compound; case; functional; remark; segregation energy from a substitutional site in bulk NiAl (negative if bound) [eV]
Σ3 (111)[11̄0] symmetric tilt CSL boundary in CsCl-type NiAl with Al substituted by Cu; substitutional at the most compressed Al site, one solute per 0.57 nm²; r2SCAN meta-GGA; not checked against measurements; -0.01